## CH₃C(O)CC(CH₃)O adsorbate on the Co/Si-terminated CoSi₂(110) facet
rev-vdW-DF2 results
remark: the surface itself rearranges
shortest bond from adsorbate O to surface Si: 1.69 Å
shortest bond from adsorbate C to surface Co: 1.97 Å
shortest bond from adsorbate C to surface Si: 1.92 Å
longest C-C bond length within the adsorbate: 1.52 Å
longest C-O bond length within the adsorbate: 1.45 Å